Calculated properties

Compound  Space group  Functional  Result
NH$_{5}$AlBP$_{2}$O$_{9}$  P2$_{1}$/c, no. 14  DFT-r2SCAN  average QTAIM atomic volume of N 15.3 Å3; average QTAIM atomic volume of H 2.7 Å3; average QTAIM atomic volume of Al 3.2 Å3; average QTAIM atomic volume of B 1.1 Å3; average QTAIM atomic volume of P 2.7 Å3; average QTAIM atomic volume of O 15.0 Å3
Rb$_{4}$YAc$_{3}$O$_{8}$ (rubidium yttrium actinium oxide)  R-3m, no. 166  DFT-r2SCAN  Rb 4p PDOS per atom integrated over occupied states 5.9; VBM-referenced center of mass of the occupied Rb 4p partial DOS -10.42 eV; Y 4d PDOS per atom integrated over occupied states 1.2; VBM-referenced center of mass of the occupied Y 4d partial DOS -1.56 eV; Ac 6d PDOS per atom integrated over occupied states 1.2; VBM-referenced center of mass of the occupied Ac 6d partial DOS -1.69 eV
Tl$_{4}$Mg$_{3}$SnF$_{12}$ (thallium magnesium tin fluoride)  Im-3m, no. 229  DFT-HSE06  computed band gap in the presence of spin-orbit coupling 4.07 eV
C$_{18}$H$_{54}$B$_{2}$P$_{2}$Si$_{4}$  P-1, no. 2  DFT-HSE06  computed E$_{g}$^dir 6.74 eV; computed band gap in the presence of spin-orbit coupling 6.69 eV